Computed values

GaB4As4Sb (space group Imm2, #44) was studied in DFT (r2SCAN), where its calculated bandgap equals 0.35 eV.
Within hybrid DFT (HSE06), Sn2CGe (space group P63mc, #186) (-1.2% biaxial strain in the (10-10) plane) is found to have a density of electronic states g(E) within roughly 0.2 eV on either side of the Fermi level of 0.106 states/eV per atom, a strain-induced change in total energy of 3.092 meV per atom and an average in-plane stress (tensile positive) of -1.979 GPa.
Within hybrid DFT (HSE06), Y2CoPtB (space group P4/mmm, #123) (+3% biaxial strain in the (110) plane, other dimensions held) is found to have a wavenumber of the lowest-lying optical phonon at the Brillouin zone centre (negative if imaginary) of -61.51 1/cm.
Within optPBE-vdW, AlVGe (space group P4/nmm, #129) is found to have a density of electronic states g(E) within roughly 0.2 eV on either side of the Fermi level of 0.721 states/eV per atom.